Calculated properties

HSE06 on r2SCAN geometries run on a-Ga-Zn-O (cation ratio Ga:Zn = 1:2), O atom (of a hydroxyl; neighbours Zn at 1.88 Å (which has 4 O), Zn at 1.90 Å (3 O); H at 0.973 Å; 0.97 Å from the defect) at interstitial H (charge -1; as a hydroxyl; nearest metals Zn at 2.4 Å, Zn at 2.4 Å, Ga at 2.5 Å, Zn at 2.9 Å and Zn at 3.1 Å) (remark: such values missed their lab check; a learned potential made the glass; metals trap two of the electrons, and in HSE06 such forms are almost never as stable as charge +1; includes a lasting rearrangement of the glass) finished: C_Q(¹⁷O) = -6.50 MHz, EFG asymmetry parameter η = 0.81
DFT-HSE06 run on O-site N with added H close to the a-Al2O3/a-InGaZnO4 interface, 0.2 Å into the amorphous InGaZnO4 from interface 1 (remark: one site in one model; includes a wider rearrangement of the stack; its depth differs with its charge; the passivant doesn't stay bonded at the defect; not checked against measurements) finished: binding energy E_b referenced to an isolated H atom, positive for a bound state, with the defect charge unchanged at +5 = 3.33 eV, binding energy E_b referenced to an isolated H atom, positive for a bound state, with the defect charge unchanged at +4 = 2.78 eV
r2SCAN+rVV10 run on pristine Ir(111), band of the symmetric C-H stretch of CH3 bonded to C (one mode per cell) at the reacting site after the step Ru(EtCp)2 → C14H17Ru* + H* (Ru(EtCp)2 dissociates at a C-H bond of an ethyl's CH3), 1.0 nm² cell (remark: the product may have lower forms) finished: average interatomic distance in the bonds that stretch = 1.095 angstrom, longitudinal interatomic force constant (Cartesian IFC) of the bond = 29.4 eV/Å²
DFT-PBEsol run on polar orthorhombic (Pca21) ZrO2 with Ga on 6.25% of the cation sites and compensating vacancies on 1.56% of the O sites, (001) film at 0% biaxial strain, one quasi-random Zr30Ga2O63 cell, uniform polarization reversal with oxygen crossing the cation planes, through Pbcm (remark: not checked against measurements) finished: ΔE_sw (switching barrier) = 130.3 meV per formula unit, E_reversed − E_initial (dopants fixed in place) = 8.6 meV per formula unit, switched charge density along c divided by two (P_s) = 70.7 μC/cm²
r2SCAN+rVV10 run on Pca2_1 Hf0.5Zr0.5O2 (100) slab in vacuum (6 cation layers), polar axis c, Hf and Zr in alternate planes, 1×2 cell, bare, doped with 1 Ta for Hf and 1 N for O per 51 Å² cell, dopants in the second cation layer at the face with the lower vacuum level before doping (remark: not checked against measurements; the doped film is only metastable; the k-mesh can miss a band edge) finished: E_vac − E_VBM at the face with the higher vacuum level before doping = 7.58 eV, ionisation energy at the face with the lower vacuum level before doping = 7.32 eV, χ at the face whose vacuum level was higher before doping = 3.81 eV, electron affinity on the side that had the lower vacuum level in the undoped film = 3.54 eV, calculated band gap (counting any surface states) = 3.78 eV
DFT-HSE06 run on monoclinic HfO2 in P21/c, N on O's site next to interstitial Cu, charge +1, spin 1/2, on the O site with 3 Hf at a mean 2.08 Å, about C1 symmetry, nucleus: O with 1 Cu at 1.94 Å and 3 Hf at 2.13 to 2.19 Å, 1.94 Å from the atom with the most spin finished: ¹⁷O isotropic hyperfine coupling constant = -24.5 MHz, uniaxial hyperfine constant b of the oxygen-17 nucleus (A∥ = a + 2b) = -11.5 MHz, quadrupolar coupling constant χ of oxygen-17 = -2.89 MHz, EFG asymmetry parameter η = 0.50, net spin within the atom's Voronoi cell = 0.060 electrons, integrated s spin density inside the atomic PAW sphere = 0.003 electrons
rev-vdW-DF2 run on SiI3 adsorbed on Ni-terminated δ-Ni2Si(100) (axes b < a < c) precovered with 13.4 Si per nm², 1.05 nm² cell (remark: the surface itself rearranges) finished: net QTAIM charge on the adsorbate = -0.22 e, change in work function due to adsorption = -0.12 eV, highest-frequency harmonic mode of the adsorbate = 372 cm⁻¹
r2SCAN ΔSCF on r2SCAN+rVV10 geometries run on bare Al(111) surface, Cl atom (bonded to Al of the surface) of the adsorbed product of the step TaCl5 → TaCl4* + Cl*, coverage 0.91 per nm² (remark: its lab check passed, but had no case like this; the product may have lower forms) finished: Cl 2p3/2 binding energy (referenced to the Fermi level, calibrated to one measured line) = 198.03 eV
HSE06 on r2SCAN geometries run on GaP in F-43m, O on P's site at the Ga core of the 30° Shockley partial, Burgers vector 1/6⟨112⟩, line along ⟨110⟩, glide plane (111), core structure: glide set, with its core atoms paired along the line, one defect per 15.4 Å of line (remark: not checked against measurements) finished: thermodynamically stable defect charge state at the core, midgap Fermi level = 1 e, equilibrium charge state q in the bulk for E_F = E_VBM + E_g/2 = 1 e, charge transition level ε(+1/0) in the bulk, relative to the VBM = 1.39 eV, charge transition level ε(0/-1) in the bulk, relative to the VBM = 1.48 eV
r2SCAN+rVV10 run on ordered GeSe0.25S0.75 in P-1, point defect Ti(Ge), an ordered alloy, on the 2i site with 3 S neighbours at a mean 2.44 Å (remark: the spin is unsure) finished: local magnetic moment on the Ti atom in charge state -2, within its PAW sphere = 1.30 Bohr magnetons
r2SCAN+rVV10//rev-vdW-DF2 run on the reaction Mo(N(CH3)2)4* → Mo(CH3NCH2)(N(CH3)2)3* + H* on Mo/Si-terminated tetragonal MoSi2(110) (remark: this method puts whole depositions too far uphill) finished: reaction energy for separately adsorbed reactants and products = 0.10 eV
r2SCAN+rVV10 run on BPSG with an atomic ratio B:P:Si = 3:2:14 (modeled as Si28B6P4O75), reaction P-O + HBr → P-Br + H-O of one molecule with one P-O bond, lowest found in a search over such bonds (remark: this method missed its lab check on reaction energies; the glass is a bond-switching model) finished: energy of reaction from the separated gas molecule and glass, negative when energetically favored = -0.06 eV